Simulation summary

Task: estimate the HSE06 result for La1 Li2 S1 Sb1 Te3 (Pm, No. 6) (remark: doubtful).
Answer: average electron effective mass 0.27 mₑ

Q: What does r²SCAN+D3(BJ)-ATM give for C6H4BClF3AsO2 (C2/c, No. 15)?
A: The average electron effective mass is 4.00 mₑ.

Task: estimate the MS1 result for C3 Si2 (Imma, No. 74) (remark: doubtful: the k-mesh, or the interpolation on it, may be too coarse).
Answer: average DOS within approximately ±0.2 eV of the Fermi level 0.189 states/eV per atom

Q: What does optPBE-vdW give for Ga4SbBi3 (R3m)?
A: The average DOS within approximately ±0.2 eV of the Fermi level is 0.084 states/eV per atom.

Task: estimate the MN12-SX result for wurtzite-stannite MgCu2SiSe4 (+1% strain applied along the [010] axis).
Answer: computed bandgap 2.22 eV

Task: estimate the GGA-PBEsol result for Nd2MnIr4As3 (P-4m2) (remark: doubtful).
Answer: average DOS within approximately ±0.2 eV of the Fermi level 1.435 states/eV per atom and spin polarization near the Fermi level 61.40 %

Task: estimate the HSE06+D3 result for Al1 Cl6 Sb1 (C2/m, No. 12) (under biaxial strain of +0.5% in the (010) plane).
Answer: computed Eg^dir 4.609 eV, strain energy -0.004 meV per atom and average in-plane stress (tensile positive) 0.024 GPa

Task: estimate the vdW-DF3-opt2 result for Ag1 In4 Ni2 (R-3m, No. 166).
Answer: computed bandgap 0.00 eV

Task: estimate the SG4 result for Nb3CoNi2Si3 (P3m1) (remark: doubtful: the average over energy may be far from the value at the Fermi level itself, and can even change the other way).
Answer: average DOS within approximately ±0.2 eV of the Fermi level 0.571 states/eV per atom

Task: estimate the GGA-PBEsol result for Se3 Sr1 Zr1 (Pnma, No. 62) (+0.5% strain applied along the [001] axis).
Answer: volume 25.0 Å^3/atom

Q: What does r²SCAN give for HfZr2Pt4Bi4 (I-42m) (+2.25% shear strain between [100] and [001])?
A: The strain energy is 1.817 meV per atom and the σ_shear is 1.050 GPa.

Task: estimate the B3LYP result for Cd4 Hg2 S3 Se3 (P3m1, No. 156).
Answer: computed bandgap 1.24 eV

Task: estimate the r²SCAN result for Cd2 Hg2 S3 Se1 (Pm, No. 6) (under biaxial strain of -2.25% in the (010) plane).
Answer: computed Eg^dir 0.438 eV

Q: What does r²SCAN give for Ge4 Lu3 Sc1 (Cm, No. 8) (+2% equibiaxial strain in (010), other strain components zero)?
A: The average DOS within approximately ±0.2 eV of the Fermi level is 0.420 states/eV per atom and the average in-plane stress (tensile positive) is 4.179 GPa.

Task: estimate the GGA-PBEsol result for Ba2 O4 Ta1 (I4/mmm, No. 139) (+1.6% strain applied along the [001] axis).
Answer: average DOS within approximately ±0.2 eV of the Fermi level 0.318 states/eV per atom, strain energy 2.172 meV per atom and uniaxial stress (+ tensile, − compressive) 2.485 GPa

Q: What does SevenNet-l3i5 (machine-learned potential) give for Ag1 Ni2 Sn1 (Ama2, No. 40) (under 6 GPa pressure)?
A: The volume is 14.4 Å^3/atom.